[DFT-r2SCAN] Sn in Ge(001) at +2.5% strain under I at Δμ = −0.3 eV: surface free energy γs = 0.575 J/m², margin to a phase boundary = 0.43 eV, energy change upon segregation ΔE_seg = -0.344 eV
[DFT-r2SCAN] Sb-doped Si(001) with +1% applied strain in H ambient (Δμ_H = −0.04 eV): surface free energy γs = 0.300 J/m², margin to a phase boundary = 0.14 eV, energy change upon segregation ΔE_seg = -1.09 eV
[r2SCAN] Si-doped Ge(001) with +2% applied strain in I ambient (Δμ_I = −0.03 eV): surface free energy γs = 0.311 J/m², surface-clearing potential = -0.840 eV, mean surface stress ⟨f⟩ = -0.482 N/m, margin to a phase boundary = 0.71 eV, energy change upon segregation ΔE_seg = -0.117 eV